[r2SCAN+rVV10] MoV₃Se₈ (#6): states at the Fermi level per eV per atom of its element (V 3d) = 0.17, states at the Fermi level per eV per atom of its element (Mo 4d) = 0.45, states at the Fermi level per eV per atom of its element (Se 4p) = 0.048